diamond cubic silicon, defect pair of a chlorine interstitial defect and a bismuth substitutional (Clᵢ–Bi_Si), net magnetization 0 μB (q = +2), 1 μB (q = +1) by HISS (remark: one charge is never the lowest (negative U); the pair isn't bound at some charges; such values missed their lab check) => vertical absorption energy for exciting an electron from the defect at charge +1 to the conduction band 0.84 eV, vertical emission energy for radiative capture of a hole by the defect in charge state +1 0.58 eV
monoclinic HfO2 in P21/c, Mg on Hf's site next to Ti on Hf's site, net spin 1 μB at charge -1 and 0 μB at charge -2 by r²SCAN (remark: one charge is never the lowest (negative U); the host also self-traps holes; such energies were too low in their lab check) => vertical optical transition energy for hole ionization at q = -1 1.43 eV